First-principles data

According to r²SCAN, the (110) face of Ge2SiO6 (space group C2/c) (O termination above Ge) has a surface energy σ of 0.73 J/m^2. According to r2SCAN+U, the (010) face of Sr2NiUO6 (space group P21/c) (a half-occupied layer of O termination above a half-occupied layer of O and Sr) has a surface energy σ of 1.04 J/m^2. According to r2SCAN+rVV10, the (121) face of Ba3SiO (space group Imma) (2 Ba termination above Ba) (remark: The ionisation energy lies outside the usual range, so it may be wrong) has a surface energy σ of 0.59 J/m^2. According to r²SCAN, the (10-2) surface of CsCN5 (space group P21/c) (ending in half a plane of N over N) has a surface energy σ of 0.10 J/m^2.